PBEsol gives neutral Vac_Si (site 4 of 5) in GeSi5 [P-6m2] (48-atom cell, Ge-rich) (remark: doubtful: the cell, or its vacuum, may be too small for this result) a ΔE_f of 2.62 eV.
MACE-MPA-0 (machine-learned potential) gives the (1 1 0) surface of RuV8 [I4/mmm] (18.8 Å film) a surface energy per unit area of 2.64 J m-2.
BEEF-vdW predicts that Ga_Cu in Al2CuNiPt2Ti2 [P-4m2] (1 in 4) has a density of states within about 0.4 eV of the Fermi energy of 0.601 states/eV per atom.
PBEsol predicts that the (0 1 0) surface of Hg2MgSSe2 [Cmc21] (10.9 Å film) has a valence band maximum below the vacuum level of 5.68 eV.
r2SCAN+rVV10 predicts that a sheet of MnPt3O8 has an EA of 5.83 eV.
MACE-MPA-0 (machine-learned potential) predicts that the (0 1 0) surface of Fe3Mn2Pd [C2/m] (7.0 Å film) has a surface energy per unit area of 2.11 J m-2.
BEEF-vdW gives CaMg5P4 [P-3m1] a volume of 20.7 Å3/atom.
r2SCAN+SOC gives the (0 0 1) surface of SiSn [I213] (10.7 Å film, hydrogen-capped) a density of states within about 0.2 eV of the Fermi energy of 0.094 states/eV per atom.
optB86b-vdW gives Sr_Np in Al2Np [Fd-3m] (25% Sr) a density of states within about 0.4 eV of the Fermi energy of 1.613 states/eV per atom, a near-E_F spin polarization of 65.99 %, a total spin moment per cell of 12.6 μ_B and a maximum local spin moment of 3.891 μ_B.
PBEsol predicts that neutral Vac_Pt in AlCuPt2 [Pmmm] (32-atom cell) has a density of states within about 0.4 eV of the Fermi energy of 0.270 states/eV per atom.
r2SCAN gives AlMoRu [I4mm] a density of states within about 0.2 eV of the Fermi energy of 0.489 states/eV per atom and an average electron speed at the Fermi level of 4.587 10⁵ m/s.
revTPSS gives neutral O_i in Al4CaMg8 [C2/m] (26-atom cell, from the pure elements) (remark: doubtful: it includes the strain energy of another functional's geometry) a ΔE_f of -4.85 eV.